At the PBEsol ΔSCF on r2SCAN geometries level, Li on Mg's site next to a vacancy of O in MgO (Fm-3m) (charge -1, atom: Mg with 5 O at 2.11 to 2.12 Å, 2.1 Å from the defect) (remark: such values missed their lab check, which had only other elements; the frozen core may make Mg's shifts 10 to 20% too large) shows a Mg 2p XPS chemical shift relative to the defect-free host of -0.75 eV. At the PBEsol ΔSCF on r2SCAN geometries level, a Mg–C defect pair (Mg_Hf–C_O) in m-hafnium dioxide (charge -2, on the O site with 3 Hf at 2.04 to 2.14 Å, atom: Mg with 6 O at 2.02 to 2.30 Å, part of the defect) (remark: such values missed their lab check, which had only other elements; the frozen core may make Mg's shifts 10 to 20% too large) shows a ΔEB(Mg 2p) relative to Mg_Hf (q = -2) of 0.17 eV.